Computed values

Formula, Symmetry, expt., Functional, Remark, Result
zinc molybdate, "C2/m, monoclinic", ZnMoO4 (P-1): density = 4.34 g/cm³, r2SCAN+U, -, mass per unit volume 4.65 g cm⁻³; E_compound − E_competing phases 19 meV per atom
CoTh3Te2 (1 0 -1), "C2/m, monoclinic", -, r2SCAN meta-GGA, "on (10−1), next to Co and Th", activation barrier Ea for H2(ads) dissociation calculated with the r2SCAN functional 0.13 eV; r2SCAN energy of H2 fragments coadsorbed on neighboring sites -0.86 eV; r2SCAN transition-state energy for H2 dissociation -0.17 eV
CuPt2Se4, Fd-3m, -, HSE06 hybrid DFT, -, theoretical bandgap 0.00 eV
SrSCl, "Immm, orthorhombic", -, G₀W₀@r2SCAN (with r2SCAN's spin-orbit coupling added), -, theoretical smallest direct gap from G0W0 with spin-orbit coupling 4.69 eV; theoretical energy difference between the lowest direct and fundamental quasiparticle gaps (G₀W₀ including spin–orbit coupling) 0.28 eV
La3CSb, P63/mmc, -, r2SCAN meta-GGA, -, "E_surf for the lowest-energy termination of the most easily formed face in the C-rich limit 0.54 J m⁻²; Φ (lowest-energy face, lowest-energy termination, C-rich limit) 2.98 eV"
BiGaO3, R3c, -, r2SCAN meta-GGA, -, enthalpy of formation -1.64 eV atom⁻¹
Cu2MgGeTe4, "I-42m, tetragonal", -, r2SCAN meta-GGA, -, r2SCAN electronic dielectric constant 12.63
ordered Cd0.5Zn0.5Ga2S4, "P-4, tetragonal", -, r2SCAN+rVV10, -, enthalpy of formation -0.86 eV atom⁻¹
ThCu2Ga2, "P4/nmm, tetragonal", -, r2SCAN meta-GGA, -, enthalpy of formation -0.48 eV atom⁻¹
CaZnBi2 (1 0 1), "P4/nmm, tetragonal", -, r2SCAN meta-GGA, -, surface energy σ 0.39 J m⁻²
La2Rh3Cu, "R-3m, rhombohedral", -, r2SCAN meta-GGA, -, K0 129 GPa
beta-V2O5, P21/m, -, r2SCAN+D4, -, exfoliation energy per unit area 20.2 meV/Å²; exfoliation energy E_exf (dispersion term omitted) 6.9 meV/Å²
Ru5Rh7, "Cmmm, orthorhombic", -, r2SCAN+rVV10, -, mass per unit volume 12.56 g cm⁻³; E_compound − E_competing phases 31 meV per atom; atomization energy per atom 6.16 eV atom⁻¹; total density of states (TDOS) at EF 0.89 per eV per atom
Fe4Al3, "I4/mmm, tetragonal", -, r2SCAN meta-GGA, -, K0 141 GPa
Sr24AlSb8O3(BO3)7, "P-6m2, hexagonal", -, r2SCANh, -, mean atomic volume 21.3 Å³ per atom
Magnéli phase trivanadium pentoxide (0 0 1), "P2/c, monoclinic", -, r2SCAN+U, -, surface energy σ 1.19 J m⁻²